{"formula": "As3Hf8Sb", "sg": "Amm2, orthorhombic", "xc": "PET-MAD-S 1.6 (machine-learned potential)", "ω_max(Γ) of the simulation cell [cm⁻¹]": 228.6, "mixing energy relative to Hf2As and Hf2Sb in the I4/mmm structure [meV per atom]": 18.58}
{"formula": "AgCl5FSnTl", "sg": "Imm2, orthorhombic", "xc": "PET-MAD-S 1.6 (machine-learned potential)", "ω_max(Γ) of the simulation cell [cm⁻¹]": 546.2}
{"formula": "IrSc6SeTe", "sg": "P-62c, hexagonal", "xc": "PET-OMAD-S (machine-learned potential)", "ω_max(Γ) of the simulation cell [cm⁻¹]": 270.1, "mixing energy relative to Sc6IrTe2 and Sc6IrSe2 in the P-62m structure [meV per atom]": 7.618}
{"formula": "Cu2Lu2PbSe6Sr", "sg": "Amm2, orthorhombic", "xc": "PET-OMat-S (machine-learned potential)", "ω_max(Γ) of the simulation cell [cm⁻¹]": 181.9, "mixing energy relative to LuCuPbSe3 and LuCuSrSe3 in the Cmcm structure [meV per atom]": 0.578}
{"formula": "Cu4In3Pb3Ti6", "sg": "Amm2, orthorhombic", "xc": "PET-OMat-S (machine-learned potential)", "ω_max(Γ) of the simulation cell [cm⁻¹]": 224.9}
{"formula": "Ca2CoMoO6", "sg": "I4/m, tetragonal", "xc": "SevenNet-0 (machine-learned potential)", "ω_max(Γ) of the simulation cell [cm⁻¹]": 740.0}
{"formula": "KNb2O9Rb2Ta", "sg": "P3m1, trigonal", "xc": "HSE06", "ω_max(Γ) of the simulation cell [cm⁻¹]": 894.2, "mixing energy relative to Rb2KNb3O9 and Rb2KTa3O9 in the P3m1 structure [meV per atom]": 3.528}
{"formula": "HgPbSe5Sn3", "sg": "Cm, monoclinic", "xc": "MACE-MPA-0 (machine-learned potential)", "ω_max(Γ) of the simulation cell [cm⁻¹]": 135.6}
{"formula": "AlCaInMg5", "sg": "C2/c, monoclinic", "xc": "r2SCAN", "ω_max(Γ) of the simulation cell [cm⁻¹]": 285.9}
{"formula": "CoCr2CuO8", "sg": "C2/m, monoclinic", "xc": "MACE-MPA-0 (machine-learned potential)", "ω_max(Γ) of the simulation cell [cm⁻¹]": 857.9}
{"formula": "OPbSb2Sr3", "sg": "I4mm, tetragonal", "xc": "SevenNet-0 (machine-learned potential)", "ω_max(Γ) of the simulation cell [cm⁻¹]": 272.2}
{"formula": "Cs4Pb4I7Cl5", "sg": "Pm", "xc": "PET-MAD-S 1.6 (machine-learned potential)", "ω_max(Γ) of the simulation cell [cm⁻¹]": 213.7, "mixing energy relative to CsPbI3 and CsPbCl3 in the Pnma structure [meV per atom]": 26.00}
{"formula": "AgF8LiU", "sg": "I-4m2, tetragonal", "xc": "HSE06", "ω_max(Γ) of the simulation cell [cm⁻¹]": 586.4}
{"formula": "Hf2ZrPd4As4", "sg": "I-42m", "xc": "MACE-MPA-0+D3(BJ) (machine-learned potential)", "ω_max(Γ) of the simulation cell [cm⁻¹]": 249.6}
{"formula": "Nb2O8ScY", "sg": "I-4, tetragonal", "xc": "SevenNet-l3i5 (machine-learned potential)", "ω_max(Γ) of the simulation cell [cm⁻¹]": 755.7, "mixing energy relative to YNbO4 and ScNbO4 in the I41/a structure [meV per atom]": 10.92}
{"formula": "K4BiSb3S4Se4", "sg": "Cm", "xc": "PET-MAD-S 1.6 (machine-learned potential)", "ω_max(Γ) of the simulation cell [cm⁻¹]": 286.6}
{"formula": "C2SiSn5", "sg": "Pm, monoclinic", "xc": "PET-OMat-S (machine-learned potential)", "ω_max(Γ) of the simulation cell [cm⁻¹]": 1062}
{"formula": "Ga2LaLuO6", "sg": "R32, rhombohedral", "xc": "PBEsol", "ω_max(Γ) of the simulation cell [cm⁻¹]": 702.4}
{"formula": "Cs2AgAuCl4F2", "sg": "Fmmm", "xc": "PBEsol", "ω_max(Γ) of the simulation cell [cm⁻¹]": 521.0}
{"formula": "GeSi3", "sg": "Fmm2, orthorhombic", "xc": "PBEsol", "ω_max(Γ) of the simulation cell [cm⁻¹]": 500.0, "enthalpy of mixing ΔH_mix with respect to pure I4/mmm silicon and I4/mmm germanium [meV per atom]": 12.44}
{"formula": "CoGe8Ir7", "sg": "R3, rhombohedral", "xc": "SevenNet-0 (machine-learned potential)", "ω_max(Γ) of the simulation cell [cm⁻¹]": 295.8, "mixing energy relative to CoGe and IrGe in the P213 structure [meV per atom]": -23.78}
{"formula": "Cs2RbS2Se2Ta", "sg": "Fmm2, orthorhombic", "xc": "MACE-MPA-0 (machine-learned potential)", "ω_max(Γ) of the simulation cell [cm⁻¹]": 404.8, "mixing energy relative to Rb3TaS2Se2 and Cs3TaS2Se2 in the Fmm2 structure [meV per atom]": 6.141}
{"formula": "Pb3SSe5Sn2", "sg": "C2/m, monoclinic", "xc": "PET-MAD-S 1.6 (machine-learned potential)", "ω_max(Γ) of the simulation cell [cm⁻¹]": 199.8}
{"formula": "AlCd6Ga7Pt2Sr4", "sg": "I-42m, tetragonal", "xc": "PET-MAD-S 1.6 (machine-learned potential)", "ω_max(Γ) of the simulation cell [cm⁻¹]": 229.7}
{"formula": "TiAg4Al", "sg": "Cmmm", "xc": "PET-MAD-S 1.6 (machine-learned potential)", "ω_max(Γ) of the simulation cell [cm⁻¹]": 239.2}
{"formula": "GaS4Tl3", "sg": "I422, tetragonal", "xc": "PBEsol", "ω_max(Γ) of the simulation cell [cm⁻¹]": 298.3}
{"formula": "Ni2PtI9", "sg": "P3", "xc": "MACE-MPA-0 (machine-learned potential)", "ω_max(Γ) of the simulation cell [cm⁻¹]": 148.7}
{"formula": "NiPd3Cu8Si4", "sg": "Immm", "xc": "PET-OMat-S (machine-learned potential)", "ω_max(Γ) of the simulation cell [cm⁻¹]": 335.2}
{"formula": "MoO6W", "sg": "P4mm, tetragonal", "xc": "PET-OMat-S (machine-learned potential)", "ω_max(Γ) of the simulation cell [cm⁻¹]": 962.6}
{"formula": "K4ZnAs2", "sg": "R-3m", "xc": "PBEsol", "ω_max(Γ) of the simulation cell [cm⁻¹]": 324.0}
{"formula": "In6Al2N4As3P", "sg": "Cm", "xc": "PET-OMat-S (machine-learned potential)", "ω_max(Γ) of the simulation cell [cm⁻¹]": 572.7, "mixing energy relative to In3AlN2As2 and In3AlN2P2 in the Pm structure [meV per atom]": 1.073}
{"formula": "O8Sb2TaV", "sg": "Cm, monoclinic", "xc": "MACE-MPA-0 (machine-learned potential)", "ω_max(Γ) of the simulation cell [cm⁻¹]": 893.1}